{"formula": "SnGeSiN4", "sg": "Pm", "case": "+5.4% [010]/[001] shear strain", "xc": "PET-OMat-S (machine-learned potential)", "ΔE vs. the undeformed cell [meV atom⁻¹]": 5.318, "τ [GPa]": 2.533}
{"formula": "lithium strontium titanium hydride LiSrTiH6", "sg": "F-43m", "case": "-2% axial strain in the [111] direction", "xc": "hybrid DFT (HSE06)", "net spin moment [Bohr magnetons per atom]": 0.11}